Calculated properties

Th2RuIr3Si4 (P-4m2)
functional: DFT (r2SCAN)
states at the Fermi level: 0.42 per eV per atom

PbOsO4 (Cmcm)
functional: DFT (r2SCAN)
states at Fermi level with spin-orbit coupling: 0.41 per eV per atom